Calculated properties

| Crystal | Case | Functional | Remark | std dev of initial-state ΔBE(Zn 1s) over atomic sites [eV] | Most negative initial-state Zn 1s XPS chemical shift from the mean binding energy [eV] | Maximum initial-state Zn 1s binding-energy shift relative to the mean over these atoms [eV] |
|---|---|---|---|---|---|---|
| amorphous InGaZnO4 (cooled at 270 K/ps) | 24 Zn atoms, defect-free, quenched sample 4 | r2SCAN meta-GGA | not checked against measurements; a learned potential made the glass | 0.27 | -0.58 | 0.42 |
| amorphous mixed oxide of indium, gallium and zinc in the atomic proportions 5:1:3 | 24 Zn atoms, pristine, quenched model 2 | r2SCAN meta-GGA | not checked against measurements; a learned potential made the glass | 0.24 | -0.56 | 0.56 |